crystal; space group; system; functional; result
Al1 N4 Na1 Si2; No. 7; -; r2SCAN; bulk modulus B 195 GPa
ThSe; I41md; (105) surface; r²SCAN+rVV10; specific surface energy 1.22 J/m^2
F7 Ga1 Pb1; No. 14; -; r²SCAN+rVV10; "density 6.17 g cm⁻³; energy above the lowest-energy combination of other phases 29 meV/atom; cohesive energy Ec 3.82 eV atom⁻¹"
Sc4Ta2B6N3; P-3m1; (10-13) surface; r2SCAN; specific surface energy 2.36 J/m^2
Nb3OsN; Im-3; (301) surface; r2SCAN; specific surface energy 2.38 J/m^2
Al1 P1; No. 61; -; r²SCAN+rVV10; magnetic moment per atom 0.00 μ_B/atom
O9 Si4 Sr1; No. 57; -; r2SCAN; heat of formation -3.07 eV atom⁻¹
Al1 Cr2 O6 V1; No. 146; (01-12) surface; r2SCAN; specific surface energy 1.56 J/m^2
O41 Ru12 Tl12; No. 44; -; r2SCAN; "O2 release energy 1.34 eV per molecule; mass of O2 liberated in step 1 per unit mass of starting material 0.2 %"
Ge9 Sn1; No. 82; (210) surface; r²SCAN+rVV10; specific surface energy 1.23 J/m^2
Ba3SnS5; Pnma; (010) surface; r2SCAN; VBM depth below vacuum 3.63 eV
Cs1 Sb3 Th2; No. 164; -; r²SCAN+rVV10; magnetic moment per atom 0.00 μ_B/atom
Cs1 S5 Se4; No. 2; -; r²SCAN+rVV10; heat of formation -0.19 eV atom⁻¹
TiTaMo; I4mm; (110) surface; r2SCAN; specific surface energy 2.32 J/m^2
NaCaPd6; P4/mmm; -; r2SCAN; "elastic shear modulus 35 GPa; Young's modulus of elasticity 96 GPa"
Ba6ZrTi4TaN12; P21/m; -; r2SCAN; magnetic moment per atom 0.00 μ_B/atom
N1 O6 P3; No. 190; -; HSE06; calculated Eg 6.04 eV
Bi1 Mo2 O10; No. 11; (10-1) surface; HSE06, as a correction to r²SCAN+rVV10; "HSE06-calculated ionization energy (IE) 8.19 eV; electron affinity χ of the lowest-energy surface calculated with HSE06 4.99 eV"
As1 B2 P1; No. 65; (001) surface; r2SCAN; specific surface energy 1.28 J/m^2
Sn1 Te32 Zn31; No. 215; -; r²SCAN+rVV10; heat of formation -0.50 eV atom⁻¹
As4 Mg1 Zn1; No. 22; (100) surface; r2SCAN; specific surface energy 0.58 J/m^2
Ag1 As1 Li2; No. 63; -; HSE06 with spin-orbit coupling; calculated Eg 0.46 eV
Ag1 Ba4 Cu5; No. 160; -; r2SCAN; bulk modulus B 27 GPa
Al3 Sb1 Te3; No. 164; -; r²SCAN+rVV10; cell volume per atom 32.8 Å3/atom